DFT results

Q: What does DFT (r2SCAN) give for Ti2BiKO6 (Fm-3m)?
A: The mean electron mass is 0.31 electron masses.

Q: What does rev-vdW-DF2 give for h-boron nitride (P63/mmc) (at a pressure of 0.5 GPa)?
A: The lattice constant a is 2.509 Å, the lattice constant c is 6.464 Å, the density is 2.339 g/cm³, the mean distance to the nearest neighbour is 1.448 Å, the shortest distance from N to its first shell of neighbours is 1.448 Å and the longest distance from N to its first shell of neighbours is 1.448 Å.
In the lab, BN (hexagonal (h-BN), P63/mmc) at ambient pressure shows a = 2.5, c = 6.66 Å. In the lab, BN (layered, graphite-like, P63/mmc) at ambient pressure shows a density of 2.25 g/cm³.

Task: estimate the r2SCAN+D4 result for In2GaAsSb2 (P3m1).
Answer: energy of formation -0.24 eV per atom

Q: What does DFT (LDA) give for AlGa3N3Sb (P3m1) (ε_biax = +1% in the (0001) plane) (remark: doubtful)?
A: The density of states within about 0.2 eV of the Fermi level is 0.128 states/eV per atom.

Q: What does DFT-PBEsol give for Ge3Si3N8 (C2)?
A: The mean electron mass is 0.37 electron masses.

Task: estimate the DFT-PBE result for a sheet of CrMoO6 (on the lattice of WMoO6) (remark: doubtful).
Answer: calculated band gap 0.00 eV

Q: What does DFT-PBEsol give for ZrSc2CaO6 (I-42m)?
A: The energy of formation is -3.26 eV per atom.

Q: What does revPBE give for Zn2STe (P3m1)?
A: The hole mass (harmonic mean over directions) is 0.267 m_e.

Q: What does r2SCAN+D4 give for CuAu-I AlGaAs2 (uniaxial strain ε = -1.5% along [100])?
A: The calculated smallest direct gap is 1.553 eV.

Q: What does DFT (LDA) give for Ge2SiC (P-6m2) (at a pressure of 0.5 GPa) (remark: without LO-TO splitting)?
A: The top optical phonon is 506 cm⁻¹.

Q: What does DFT (r2SCAN) give for Cu5MgS3Se3 (P3m1)?
A: The energy of formation is -0.43 eV per atom.

Q: What does DFT (r2SCAN) give for TaBiSr2O6 (P4/mmm)?
A: The energy of formation is -2.54 eV per atom.